Simulation summary

r²SCAN gives a Zn atom (bonded to 4 O; 3.79 Å from the defect) at an O vacancy holding two H (charge +2; as one H on metal and a hydroxyl; the missing O was bonded to 2 In and 2 Ga; nearest metals Ga at 1.8 Å, In at 2.0 Å, Ga at 2.4 Å, In at 2.6 Å and In at 3.7 Å) in amorphous InGaZnO4 (cooled at 270 K/ps) (remark: such values missed their lab check; a learned potential made the glass) a C_Q(⁶⁷Zn) of 17.7 MHz and an EFG asymmetry parameter η of 0.89.